DFT results

crystal & case & theory & remark & migration barrier of the interstitial B (along [-101]) [eV] & migration barrier of the interstitial B (along [1-21]) [eV] \\
\hline
interphase-boundary diffusion of B along coincidence-matched Rh(111)/β-Si$_{3}$N$_{4}$(0001) & commensurate 25:3 interface supercell, rotated 30°, Si$_{3}$N$_{4}$ strained 2%/2% & RPBE & the same calculation in r2SCAN missed its lab check; an idealized interface & 1.34 & 1.34 \\
B diffusion along the coincidence interface of Rh(111) with TiN(001) & commensurate 16:11 interface supercell, rotated 4.3°, TiN strained 2.4%/-0.8% & PBEsol & the same calculation in r2SCAN missed its lab check; an idealized interface & 2.11 & 2.11 \\